Computed values

According to r2SCAN, In₄AlN₅ [I-4, #82] has a shear modulus G of 67 GPa and a Young's modulus (Y) of 175 GPa. According to r2SCAN, KLu₂CuS₄ [Cmcm, #63] has a shear modulus G of 38 GPa and a Young's modulus (Y) of 94 GPa. At the r2SCAN level, Nd₇Ni₆In₂Sn [Amm2, #38] shows a shear modulus G of 25 GPa and a Young's modulus (Y) of 66 GPa. According to r²SCAN+rVV10, CsNi₂₇Ge₉Te₁₈ [R3m, #160] has a shear modulus G of 10 GPa and a Young's modulus (Y) of 26 GPa. According to r2SCAN, NiPt [P-3m1, #164] has a shear modulus G of 79 GPa and a Young's modulus (Y) of 214 GPa. At the r²SCAN+rVV10 level, LiTlCd₂Te₄ [I-42m, #121] shows a shear modulus G of 12 GPa and a Young's modulus (Y) of 31 GPa. At the r²SCAN+rVV10 level, GaSb₂ [R3m, #160] shows a shear modulus G of 30 GPa and a Young's modulus (Y) of 75 GPa. At the r2SCAN level, Zn₂AlSbSe₂ [C222, #21] shows a shear modulus G of 29 GPa and a Young's modulus (Y) of 75 GPa.